| crystal | system | theory | remark | segregation energy from substitutional solution in the RuAl bulk (negative when the solute is bound) [eV] |
|---|---|---|---|---|
| Ti_Ru at the Σ3 (112)[1-10] STGB in CsCl-type RuAl | replacing Ru at the most compressed boundary site, coverage of one solute atom per 0.87 nm² | DFT (r2SCAN) | not checked against measurements; the host has moments that may be an artifact | 0.05 |